Calculated properties

Compound, Space group, Method, Enthalpy of formation [eV/atom]
MgNbRh2, Fm-3m, AM05, -0.43